melt-quenched amorphous Al<sub>0.52</sub>Hf<sub>0.32</sub>Si<sub>0.16</sub>O<sub>x</sub>N<sub>y</sub> (N/(N+O) = 0.1) | r2SCAN+rVV10 (remark: a learned potential made the glass) | minimum thermal conductivity at 300 K (Cahill-Pohl model): 1.1 W/(m K) | Cahill–Pohl κ<sub>min</sub> in the high-temperature limit: 1.3 W/(m K) | longitudinal sound velocity v<sub>l</sub>: 5.78 km/s | S-wave velocity: 3.12 km/s